Rb2GdGaSi4O12 [C2/c, No. 15] by r²SCAN => electron band mass 0.55 m_0